First-principles data

1. MgPdAs [F-43m, no. 216]: DFT (r2SCAN) phonon-limited resistivity at 300 K along the most conductive direction (r2SCAN) 24.18 μΩ-cm
2. CaGaN [P4/nmm, no. 129]: DFT (r2SCAN) phonon-limited resistivity at 300 K along the most conductive direction (r2SCAN) 9.96 μΩ-cm
3. Zr6CoSb2 [P-62m, no. 189]: DFT (r2SCAN) phonon-limited resistivity at 300 K along the most conductive direction (r2SCAN) 26.62 μΩ-cm
4. TiP-type ZrAs [P63/mmc, no. 194]: DFT (r2SCAN) phonon-limited resistivity at 300 K along the most conductive direction (r2SCAN) 32.29 μΩ-cm, r2SCAN electrical resistivity anisotropy ratio (max/min) 1.61, Ziman resistivity ρe-ph at T = 77 K (r²SCAN) 5.30 μΩ-cm, temperature coefficient of resistivity (TCR) due to electron-phonon scattering at 300 K, calculated with r2SCAN 0.366 % per K, Drude relaxation time at 300 K (r2SCAN) 15.2 fs, intraband plasma energy at the r2SCAN level 2.95 eV
5. LiMgPt2 [Fm-3m, no. 225]: DFT (r2SCAN) phonon-limited resistivity at 300 K along the most conductive direction (r2SCAN) 3.38 μΩ-cm, r2SCAN electrical resistivity anisotropy ratio (max/min) 1, phonon contribution to the electrical resistivity at 77 K (Ziman formula) 0.68 μΩ-cm, temperature coefficient of resistivity (TCR) due to electron-phonon scattering at 300 K, calculated with r2SCAN 0.36 % per K, Drude relaxation time at 300 K (r2SCAN) 26.8 fs, intraband plasma energy at the r2SCAN level 7.36 eV
6. KCo2As2 [I4/mmm, no. 139]: DFT (r2SCAN) phonon-limited resistivity at 300 K along the most conductive direction (r2SCAN) 16.50 μΩ-cm
7. L12 HfAl3 [Pm-3m]: DFT (r2SCAN) phonon-limited resistivity at 300 K along the most conductive direction (r2SCAN) 8.19 μΩ-cm, r2SCAN electrical resistivity anisotropy ratio (max/min) 1, Ziman resistivity ρe-ph at T = 77 K (r²SCAN) 0.99 μΩ-cm, temperature coefficient of resistivity (TCR) due to electron-phonon scattering at 300 K, calculated with r2SCAN 0.385 % per K, Drude relaxation time at 300 K (r2SCAN) 11.2 fs, intraband plasma energy at the r2SCAN level 7.31 eV
8. La3AlBr3 [Pm-3m, no. 221]: DFT (r2SCAN) phonon-limited resistivity at 300 K along the most conductive direction (r2SCAN) 31.73 μΩ-cm, r2SCAN electrical resistivity anisotropy ratio (max/min) 1, Ziman resistivity ρe-ph at T = 77 K (r²SCAN) 5.44 μΩ-cm, temperature coefficient of resistivity (TCR) due to electron-phonon scattering at 300 K, calculated with r2SCAN 0.36 % per K, Drude relaxation time at 300 K (r2SCAN) 27.5 fs, intraband plasma energy at the r2SCAN level 2.37 eV